Simulation summary

- Sr6MgW4O18 (space group P1): r²SCAN+U elastic constant (C11) 165 GPa, elastic constant (C12) 63.6 GPa, elastic constant (C13) 73.0 GPa, elastic constant (C22) 146 GPa, elastic constant (C23) 64.2 GPa, elastic constant (C33) 111 GPa
- Zr6Si2B (space group P-62m): r²SCAN elastic constant (C11) 232 GPa, elastic constant (C12) 83.4 GPa, elastic constant (C13) 84.8 GPa, elastic constant (C33) 217 GPa, elastic constant (C44) 90.9 GPa